Simulation summary

crystal, system, functional, remark, ¹¹⁵In nuclear quadrupole coupling constant (C_Q) [MHz]
"In-Ga-Zn oxide (amorphous, 4:2:3 metal atomic ratio)", "In atom (bonded to 6 O; 3.91 Å from the defect) at an O vacancy (charge 0; the missing O was bonded to 1 In, 1 Ga and 1 Zn; nearest metals Ga at 1.7 Å, Zn at 1.9 Å, In at 2.4 Å, Zn at 3.0 Å and Zn at 3.5 Å)", LAK on r2SCAN geometries, "such values missed their lab check, which had only other elements; a learned potential made the glass; the sign means little, as η is near 1", 109